r2SCAN+rVV10 run on tetragonal (P42/nmc) ZrO2 with Ba on 3.12% of the cation sites and Nb on 6.25% of the cation sites, stress-free, one quasi-random Zr29Nb2BaO64 cell finished: average Bader charge of Zr = 2.69 e